Computed values

Crystal  Space group  System  Theory  Remark  Surface formation energy [J/m2]
Ba2HfS2Se2  I4/mmm, tetragonal  (1 0 0)-oriented surface, 12.3 Å film  HSE  -  0.52
lanthanum titanium oxide (LaTiO3)  C2/m, monoclinic  (0 0 1)-oriented surface, 5.8 Å film  r²SCAN  -  1.46
Au-Al compound Au2Al  Cmc21, orthorhombic  (0 1 0)-oriented surface, 4.4 Å film  BEEF-vdW  doubtful: it includes the strain energy of another functional's geometry  0.80
barium tin oxide (BaSn2O3)  Imma, orthorhombic  (0 0 1)-oriented surface, 10.3 Å film  GGA-PBEsol  -  0.29
RuCo2Al  Fm-3m  (110) surface, 4.1 Å film  HSE  doubtful: it includes the strain energy of another functional's geometry  2.31
ScAl5N6  P31m  (10-10) surface, 9.6 Å film  r²SCAN  -  2.38
perovskite ZnGeO3  Pnma, orthorhombic  (1 0 0)-oriented surface, 10.1 Å film  DFT-LDA  doubtful: it includes the strain energy of another functional's geometry  1.41
zirconium lead oxide (ZrPbO4)  I41md, tetragonal  (1 1 0)-oriented surface, 9.8 Å film  HSE  -  1.05
CsRbLa2O4  P-6m2  (11-20) surface, 5.6 Å film  GGA-PBEsol  -  0.73
calcium cadmium antimonide (Ca2CdSb2)  Cmc21, orthorhombic  (1 0 0)-oriented surface, 9.2 Å film  PBEsol+D3(BJ)  doubtful: it includes the strain energy of another functional's geometry  1.08
HgZn2S2Se  R3m, rhombohedral  (11-20)-oriented surface, 9.8 Å film  Stillinger-Weber (force field)  -  0.83
bismuth vanadium oxide (BiVO4)  Pbcn, orthorhombic  (0 1 0)-oriented surface, 5.9 Å film  HISS  doubtful: it includes the strain energy of another functional's geometry  0.22
magnesium zinc phosphide (MgZn2P2)  P-3m1, trigonal  (11-20)-oriented surface, 3.9 Å film  GGA-PBEsol  -  0.78
Mn-Ir compound MnIr3  Pm-3m, cubic  (1 1 1)-oriented surface, 8.7 Å film  WC  doubtful: it includes the strain energy of another functional's geometry  2.66
NaPdO6I  P312, trigonal  (11-20)-oriented surface, 7.7 Å film  GGA-PBEsol  -  1.42
platinum boride (Pt4B)  R-3m, rhombohedral  (0001)-oriented surface, 15.8 Å film  vdW-DF3-opt2  doubtful: it includes the strain energy of another functional's geometry  1.58